First-principles data

Task: estimate the r²SCAN result for intermetallic Nb4Mo3Pt (Pmmm) (biaxially strained by +3% in the (001) plane) (remark: without LO-TO splitting).
Answer: highest phonon wavenumber at q = 0 (without LO–TO splitting) 247 1/cm

Q: What does GGA-PBEsol give for the hafnium tin oxide Hf3SnO8 (P-43m) (remark: without LO-TO splitting)?
A: The highest phonon wavenumber at q = 0 (without LO–TO splitting) is 709 1/cm.